Simulation summary

According to r2SCAN, ZrO2 with the monoclinic P21/c crystal structure (lattice-matched to the polar phase's (011) plane under +2% biaxial strain, in its own preferred orientation by energy) (remark: not checked against measurements) has a shortest edge of the pseudocubic cell of 4.943 Å, a middle edge of the pseudocubic cell of 5.073 Å and a longest edge of the pseudocubic cell of 5.392 Å.
At the r²SCAN+rVV10 level, monoclinic Hf0.5Zr0.5O2, space group P21/c, anion-doped with nitrogen (9.38% of anion sites) and containing 4.69% compensating oxygen vacancies (zero external stress, random alloy modelled by one Hf16Zr16O55N6 SQS) (remark: not checked against measurements) shows a shortest edge of the pseudocubic cell of 5.157 Å, a middle edge of the pseudocubic cell of 5.170 Å and a longest edge of the pseudocubic cell of 5.300 Å.